DFT results

When WIrRhAl (I4/mmm) is calculated with HSE06 hybrid DFT, the electronic density of states near the Fermi level (within about 0.4 eV) is 0.193 states/eV per atom, the Voigt–Reuss–Hill shear modulus is 175.5 GPa, the VRH-averaged elastic modulus E is 438.9 GPa, the maximum zone-centre phonon frequency ω_max of the modelled cell is 382.7 cm^-1, the energy of mixing ΔE_mix (reference states: WRh2Al and WIr2Al, both in space group P4/mmm) is -8.549 meV per atom and the Poisson's ratio νH in the Hill approximation is 0.250.